| Formula | Space group | Functional | Theoretical smallest direct gap [eV] |
|---|---|---|---|
| LaN | P63/mmc | DFT-HSE06 | 1.288 |
| ZrOHI | R-3m | rVV10 | 2.147 |